Simulation summary

Q: What does HSE06 hybrid DFT give for orthorhombic Mg₃Y₃Hg₃TlIn₂ in Imm2?
A: The calculated band gap is 0.00 eV.

Q: What does PET-OMat-S (machine-learned potential) give for Zn incorporated on the Ag sublattice (Zn_Ag) (next to 4 Ag and 8 Au) in tetragonal Au₂Ag₃ in I4/mmm (1 in 15)?
A: The substitution energy is -0.28 eV.

Task: estimate the r2SCAN meta-GGA result for a (101̄0)-oriented trigonal Ni₂AgIn₂ surface in P3̄m1 (11.2 Å film) (remark: doubtful: the cell's symmetry or starting geometry may have kept it from a lower structure).
Answer: surface energy 1.36 J/m²

Q: What does N12 give for the (001) surface of NbVSi in Pnma (15.7 Å film) (remark: doubtful: it includes the strain energy of another functional's geometry)?
A: The surface energy is 3.19 J/m².